Computed values

## Mg2In3 (space group R-3m)
LDA results
remark: doubtful
density of states within about 0.2 eV of the Fermi level: 0.352 states/eV per atom